Calculations on PtMn₃Nb₂ (space group P6₃/mmc) with r²SCAN yield a 4d orbital population per Nb atom (occupied states) of 4.4, a centroid of the occupied Nb 4d PDOS (EF = 0) of -1.98 eV, a 3d orbital population per Mn atom (occupied states) of 5.6, a centroid of the occupied Mn 3d PDOS (EF = 0) of -2.97 eV, a 5d orbital population per Pt atom (occupied states) of 8.8 and a centroid of the occupied Pt 5d PDOS (EF = 0) of -4.50 eV.
Calculations on CrB-type NiB with r²SCAN yield a 3d orbital population per Ni atom (occupied states) of 8.7, a centroid of the occupied Ni 3d PDOS (EF = 0) of -3.04 eV, a 2p orbital population per B atom (occupied states) of 2.7 and a centroid of the occupied B 2p PDOS (EF = 0) of -6.00 eV.
With r²SCAN, we obtain for GaAu₂Ti₃ (space group P4/mmm) a 3d orbital population per Ti atom (occupied states) of 2.9, a centroid of the occupied Ti 3d PDOS (EF = 0) of -1.75 eV, a 5d orbital population per Au atom (occupied states) of 9.6, a centroid of the occupied Au 5d PDOS (EF = 0) of -5.28 eV, a 4s orbital population per Ga atom (occupied states) of 1.1 and a centroid of the occupied Ga 4s PDOS (EF = 0) of -6.95 eV.
With r²SCAN, we obtain for Zr₅GaS₈ (space group C2/m) a 4s orbital population per Ga atom (occupied states) of 1.9, a centroid of the occupied Ga 4s PDOS (EF = 0) of -5.51 eV, a 4p orbital population per Ga atom (occupied states) of 0.8, a 4d orbital population per Zr atom (occupied states) of 2.9, a 3p orbital population per S atom (occupied states) of 4.6 and a centroid of the occupied S 3p PDOS (EF = 0) of -4.25 eV.
With r2SCAN+rVV10, we obtain for C₂₄H₂₄MnN₆O₄ (space group P1̄) a 2p orbital population per N atom (occupied states) of 2.9, a VBM-referenced center of mass of the occupied N 2p partial DOS of -5.51 eV, a 1s orbital population per H atom (occupied states) of 0.6, a VBM-referenced center of mass of the occupied H 1s partial DOS of -6.66 eV, a 3d orbital population per Mn atom (occupied states) of 5.2 and a VBM-referenced center of mass of the occupied Mn 3d partial DOS of -1.64 eV.
Calculations on Au₆RhTi₂ (space group C2/m) with r²SCAN yield a 3d orbital population per Ti atom (occupied states) of 2.8, a centroid of the occupied Ti 3d PDOS (EF = 0) of -2.55 eV, a 4d orbital population per Rh atom (occupied states) of 8.5, a centroid of the occupied Rh 4d PDOS (EF = 0) of -2.81 eV, a 5d orbital population per Au atom (occupied states) of 9.6 and a centroid of the occupied Au 5d PDOS (EF = 0) of -5.06 eV.
Calculations on LiRb₂GeBr₅ (space group Cmc2₁) with r2SCAN+rVV10 yield a 4p orbital population per Rb atom (occupied states) of 6.0, a VBM-referenced center of mass of the occupied Rb 4p partial DOS of -9.54 eV, a 4s orbital population per Ge atom (occupied states) of 2.0, a VBM-referenced center of mass of the occupied Ge 4s partial DOS of -5.99 eV, a 4p orbital population per Ge atom (occupied states) of 1.6 and a 4p orbital population per Br atom (occupied states) of 5.6.
Calculations on Bi₆In₁₂Mg (space group R3̄m) with r2SCAN+rVV10 yield a 5s orbital population per In atom (occupied states) of 1.3, a centroid of the occupied In 5s PDOS (EF = 0) of -4.71 eV, a 5p orbital population per In atom (occupied states) of 1.7, a 6s orbital population per Bi atom (occupied states) of 1.8, a centroid of the occupied Bi 6s PDOS (EF = 0) of -10.68 eV and a 6p orbital population per Bi atom (occupied states) of 3.2.
Calculations on C₉H₆Cd₂Cl₃N₇ (space group P2₁) with r2SCAN+rVV10 yield a 1s orbital population per H atom (occupied states) of 0.7, a VBM-referenced center of mass of the occupied H 1s partial DOS of -6.05 eV, a 3p orbital population per Cl atom (occupied states) of 5.7 and a VBM-referenced center of mass of the occupied Cl 3p partial DOS of -1.37 eV.
With r2SCAN+rVV10, we obtain for SbF₄ (space group P2₁/c) a 5s orbital population per Sb atom (occupied states) of 1.2, a VBM-referenced center of mass of the occupied Sb 5s partial DOS of -5.79 eV, a 5p orbital population per Sb atom (occupied states) of 0.9, a VBM-referenced center of mass of the occupied Sb 5p partial DOS of -4.43 eV, a 2p orbital population per F atom (occupied states) of 5.6 and a VBM-referenced center of mass of the occupied F 2p partial DOS of -3.08 eV.
With r2SCAN+rVV10, we obtain for RbGeBr₃ (space group R3m) a 4p orbital population per Rb atom (occupied states) of 6.0, a VBM-referenced center of mass of the occupied Rb 4p partial DOS of -11.83 eV, a 4s orbital population per Ge atom (occupied states) of 1.9, a VBM-referenced center of mass of the occupied Ge 4s partial DOS of -7.44 eV, a 4p orbital population per Ge atom (occupied states) of 1.8 and a 4p orbital population per Br atom (occupied states) of 5.4.
With r2SCAN+rVV10, we obtain for Bi₃SnNa₂K₃ (space group Ibca) a 3p orbital population per K atom (occupied states) of 6.0, a VBM-referenced center of mass of the occupied K 3p partial DOS of -14.82 eV, a 5s orbital population per Sn atom (occupied states) of 1.4, a VBM-referenced center of mass of the occupied Sn 5s partial DOS of -7.17 eV, a 5p orbital population per Sn atom (occupied states) of 2.5 and a 6s orbital population per Bi atom (occupied states) of 1.8.
With r²SCAN, we obtain for Rh₃ScP₂ (space group C2/m) a 3d orbital population per Sc atom (occupied states) of 1.8, a centroid of the occupied Sc 3d PDOS (EF = 0) of -2.65 eV, a 4d orbital population per Rh atom (occupied states) of 8.2, a centroid of the occupied Rh 4d PDOS (EF = 0) of -3.36 eV, a 3p orbital population per P atom (occupied states) of 3.5 and a centroid of the occupied P 3p PDOS (EF = 0) of -5.28 eV.
Calculations on C₁₆H₁₄Br₂S₂ (space group P1) with r2SCAN+rVV10 yield a 2p orbital population per C atom (occupied states) of 3.1, a 1s orbital population per H atom (occupied states) of 0.7, a VBM-referenced center of mass of the occupied H 1s partial DOS of -5.81 eV, a 3p orbital population per S atom (occupied states) of 4.2, a VBM-referenced center of mass of the occupied S 3p partial DOS of -2.40 eV and a 4p orbital population per Br atom (occupied states) of 5.1.
With r²SCAN, we obtain for Ga₂AgMg (space group P4/mmm) a 4d orbital population per Ag atom (occupied states) of 9.8, a centroid of the occupied Ag 4d PDOS (EF = 0) of -5.54 eV, a 4s orbital population per Ga atom (occupied states) of 1.4, a centroid of the occupied Ga 4s PDOS (EF = 0) of -6.13 eV, a 4p orbital population per Ga atom (occupied states) of 2.5 and a centroid of the occupied Ga 4p PDOS (EF = 0) of -3.61 eV.
Calculations on La₅SbSe₄ (space group Immm) with r2SCAN+rVV10 yield a 5d orbital population per La atom (occupied states) of 2.1, a 4f orbital population per La atom (occupied states) of 0.2, a centroid of the occupied La 4f PDOS (EF = 0) of -2.18 eV, a 5s orbital population per Sb atom (occupied states) of 1.4, a centroid of the occupied Sb 5s PDOS (EF = 0) of -9.38 eV and a 5p orbital population per Sb atom (occupied states) of 3.6.
With r2SCAN+rVV10, we obtain for Sb₂O₃ (space group C2/m) a 5s orbital population per Sb atom (occupied states) of 1.5, a VBM-referenced center of mass of the occupied Sb 5s partial DOS of -6.04 eV, a 5p orbital population per Sb atom (occupied states) of 1.6, a VBM-referenced center of mass of the occupied Sb 5p partial DOS of -3.38 eV, a 2p orbital population per O atom (occupied states) of 5.0 and a VBM-referenced center of mass of the occupied O 2p partial DOS of -3.16 eV.
Calculations on A-site-ordered perovskite Fe₄Cu₃PrO₁₂ with r2SCAN+U yield a 5d orbital population per Pr atom (occupied states) of 1.2, a VBM-referenced center of mass of the occupied Pr 5d partial DOS of -3.13 eV, a 3d orbital population per Cu atom (occupied states) of 9.1, a VBM-referenced center of mass of the occupied Cu 3d partial DOS of -3.90 eV, a 3d orbital population per Fe atom (occupied states) of 5.6 and a VBM-referenced center of mass of the occupied Fe 3d partial DOS of -5.52 eV.
Calculations on ScZr2TiCo2 (space group Ibam) with r²SCAN yield a 3d orbital population per Sc atom (occupied states) of 2.0, a centroid of the occupied Sc 3d PDOS (EF = 0) of -1.56 eV, a 4d orbital population per Zr atom (occupied states) of 3.2, a centroid of the occupied Zr 4d PDOS (EF = 0) of -1.68 eV, a 3d orbital population per Ti atom (occupied states) of 2.9 and a centroid of the occupied Ti 3d PDOS (EF = 0) of -1.71 eV.
With r²SCAN, we obtain for La2IrAgZn4 (space group Amm2) a 5d orbital population per La atom (occupied states) of 2.7, a centroid of the occupied La 5d PDOS (EF = 0) of -2.43 eV, a 4f orbital population per La atom (occupied states) of 0.2, a centroid of the occupied La 4f PDOS (EF = 0) of -1.61 eV, a 5d orbital population per Ir atom (occupied states) of 8.3 and a centroid of the occupied Ir 5d PDOS (EF = 0) of -2.34 eV.
Calculations on AlSO₄F (space group C2/c) with r²SCAN yield a 3p orbital population per Al atom (occupied states) of 0.7, a VBM-referenced center of mass of the occupied Al 3p partial DOS of -6.46 eV, a 3p orbital population per S atom (occupied states) of 1.2, a VBM-referenced center of mass of the occupied S 3p partial DOS of -6.64 eV, a 2p orbital population per O atom (occupied states) of 4.9 and a VBM-referenced center of mass of the occupied O 2p partial DOS of -3.16 eV.
With r²SCAN, we obtain for BiSbO₄ (space group P2₁/c) a 6s orbital population per Bi atom (occupied states) of 1.8, a VBM-referenced center of mass of the occupied Bi 6s partial DOS of -8.24 eV, a 6p orbital population per Bi atom (occupied states) of 1.2, a VBM-referenced center of mass of the occupied Bi 6p partial DOS of -4.29 eV, a 5s orbital population per Sb atom (occupied states) of 0.7 and a VBM-referenced center of mass of the occupied Sb 5s partial DOS of -8.74 eV.
Calculations on rutile-type CaBr₂ (space group P4₂/mnm) with r2SCAN+rVV10 yield a 4p orbital population per Br atom (occupied states) of 5.8 and a VBM-referenced center of mass of the occupied Br 4p partial DOS of -1.36 eV.
With r2SCAN+U, we obtain for Cr₂Mg₂O₇ (space group C2/m) a 3d orbital population per Cr atom (occupied states) of 3.9, a VBM-referenced center of mass of the occupied Cr 3d partial DOS of -4.47 eV, a 2p orbital population per O atom (occupied states) of 4.9 and a VBM-referenced center of mass of the occupied O 2p partial DOS of -3.65 eV.
With r2SCAN+U, we obtain for Mn₂Ni₃Li₅O₁₀ (space group P1̄) a 3d orbital population per Ni atom (occupied states) of 8.2, a VBM-referenced center of mass of the occupied Ni 3d partial DOS of -3.05 eV, a 3d orbital population per Mn atom (occupied states) of 4.8, a VBM-referenced center of mass of the occupied Mn 3d partial DOS of -4.15 eV, a 2p orbital population per O atom (occupied states) of 5.1 and a VBM-referenced center of mass of the occupied O 2p partial DOS of -3.08 eV.
With r²SCAN, we obtain for Ag2CuSb (space group P4/mmm) a 5p orbital population per Sb atom (occupied states) of 3.9 and a centroid of the occupied Sb 5p PDOS (EF = 0) of -3.73 eV.
With r²SCAN, we obtain for Ir₃ZrB₂ (space group P6/mmm) a 4d orbital population per Zr atom (occupied states) of 2.9, a centroid of the occupied Zr 4d PDOS (EF = 0) of -2.82 eV, a 5d orbital population per Ir atom (occupied states) of 7.8, a centroid of the occupied Ir 5d PDOS (EF = 0) of -4.17 eV, a 2p orbital population per B atom (occupied states) of 2.6 and a centroid of the occupied B 2p PDOS (EF = 0) of -5.61 eV.
With r2SCAN+rVV10, we obtain for PbFCl-type EuIF a 5d orbital population per Eu atom (occupied states) of 0.8, a VBM-referenced center of mass of the occupied Eu 5d partial DOS of -5.72 eV, a 4f orbital population per Eu atom (occupied states) of 7.0, a VBM-referenced center of mass of the occupied Eu 4f partial DOS of -0.10 eV, a 5p orbital population per I atom (occupied states) of 5.3 and a VBM-referenced center of mass of the occupied I 5p partial DOS of -4.17 eV.
Calculations on Ga₃PdSr₂Ge₄ (space group P4̄m2) with r²SCAN yield a 4d orbital population per Pd atom (occupied states) of 9.4, a centroid of the occupied Pd 4d PDOS (EF = 0) of -3.13 eV, a 4s orbital population per Ga atom (occupied states) of 1.1, a centroid of the occupied Ga 4s PDOS (EF = 0) of -7.08 eV, a 4p orbital population per Ga atom (occupied states) of 2.2 and a centroid of the occupied Ga 4p PDOS (EF = 0) of -4.34 eV.
Calculations on CsTlPuCl6 (space group Cc) with r2SCAN+U yield a 5p orbital population per Cs atom (occupied states) of 6.0, a VBM-referenced center of mass of the occupied Cs 5p partial DOS of -6.13 eV, a 6s orbital population per Tl atom (occupied states) of 1.9, a VBM-referenced center of mass of the occupied Tl 6s partial DOS of -2.87 eV, a 6p orbital population per Tl atom (occupied states) of 0.6 and a 6d orbital population per Pu atom (occupied states) of 2.3.
With r²SCAN, we obtain for Sn₄ZnMg₃Sr₂ (space group P4̄m2) a 3d orbital population per Zn atom (occupied states) of 10, a centroid of the occupied Zn 3d PDOS (EF = 0) of -7.61 eV, a 5s orbital population per Sn atom (occupied states) of 1.7, a centroid of the occupied Sn 5s PDOS (EF = 0) of -7.49 eV, a 5p orbital population per Sn atom (occupied states) of 3.9 and a centroid of the occupied Sn 5p PDOS (EF = 0) of -2.40 eV.
Calculations on Al₂Ni₂Y (space group P4/nmm) with r²SCAN yield a 4d orbital population per Y atom (occupied states) of 2.1, a centroid of the occupied Y 4d PDOS (EF = 0) of -2.40 eV, a 3d orbital population per Ni atom (occupied states) of 8.9, a centroid of the occupied Ni 3d PDOS (EF = 0) of -2.02 eV, a 3p orbital population per Al atom (occupied states) of 2.4 and a centroid of the occupied Al 3p PDOS (EF = 0) of -2.87 eV.